Computed values

We ran optB88-vdW//r2SCAN+rVV10 on (cyclopentadienyl)tris(dimethylamido)hafnium adsorbed on a full inhibitor layer of (dimethylamino)trimethylsilane (bound by SiMe3(NMe2) + H* → SiC3H9* + C2H7N; 2.5 per nm²) on OH-terminated amorphous HfO2 (6.7 OH nm⁻²) (slab cell with a surface area of 1.19 nm²) (remark: not checked against measurements; one patch of a glass that a learned potential made) and found that its energy of molecular adsorption, with negative values meaning bound is -1.15 eV.

When tetrakis(dimethylamido)zirconium adsorbed on a full inhibitor layer of (dimethylamino)trimethylsilane (bound by SiMe3(NMe2) + H* → SiC3H9* + C2H7N; 2.8 per nm²), less one molecule per cell, on amorphous SiO2 with 4.1 OH per nm² (1.45 nm² cell) is calculated with HSE06-D3(BJ)//r2SCAN+rVV10 (remark: not checked against measurements; one patch of a glass that a learned potential made; the slab has a lower form), the energy of molecular adsorption, with negative values meaning bound is -0.84 eV.

When MoO2Cl2 adsorbed on a full inhibitor layer of pyridine (bound by pyridine → C5H4N* + ½ H2; 4.5 per nm²) on bare (100) face of TiN (slab cell with a surface area of 1.78 nm²) is calculated with rev-vdW-DF2//r2SCAN+rVV10 (remark: not checked against measurements; the adsorbed precursor is ionized, so this holds only at about one per cell), the energy of molecular adsorption, with negative values meaning bound is -0.92 eV.

We ran HSE06-D3(BJ)//r2SCAN+rVV10 on tricarbonyl(trimethylenemethane)ruthenium adsorbed on a full inhibitor layer of acetic acid (bound by AcOH + OH* → C2H3O2* + H2O; 5.4 per nm²) on amorphous Al2O3 with 7.2 OH per nm² (1.11 nm² cell) (remark: not checked against measurements; one patch of a glass that a learned potential made; the reference layer relaxed to a lower form; the slab has a lower form) and found that its energy of molecular adsorption, with negative values meaning bound is -0.51 eV.

We ran r2SCAN+rVV10 on MoO2Cl2 adsorbed on OH-terminated amorphous Ta2O5 (4.7 OH nm⁻²) (slab cell with a surface area of 1.27 nm²) (remark: not checked against measurements; includes a surface proton's move; one patch of a glass that a learned potential made; the slab has a lower form) and found that its energy of molecular adsorption, with negative values meaning bound is -1.77 eV.

When HfI4 adsorbed on a full inhibitor layer of ethanol (bound by EtOH → C2H5O* + ½ H2; 6.7 per nm²) on clean (110) surface of tungsten (slab cell with a surface area of 1.48 nm²) is calculated with r2SCAN+rVV10 (remark: not checked against measurements), the energy of molecular adsorption, with negative values meaning bound is -0.61 eV.

When tricarbonyl(trimethylenemethane)ruthenium adsorbed on a full inhibitor layer of 1-octanethiol (bound by OctSH → C8H17S* + ½ H2; 6.1 per nm²) on clean (111) surface of copper (slab cell with a surface area of 1.48 nm²) is calculated with r2SCAN+rVV10 (remark: not checked against measurements), the energy of molecular adsorption, with negative values meaning bound is -0.31 eV.

When H2O adsorbed on a full inhibitor layer of (dimethylamino)trimethylsilane (bound by SiMe3(NMe2) → SiC5H14N* + ½ H2; 1.9 per nm²) on clean (0001) surface of ruthenium (slab cell with a surface area of 1.57 nm²) is calculated with rev-vdW-DF2//r2SCAN+rVV10 (remark: r2SCAN+rVV10 missed its lab check on layers' densities and losses), the energy of molecular adsorption, with negative values meaning bound is -0.38 eV.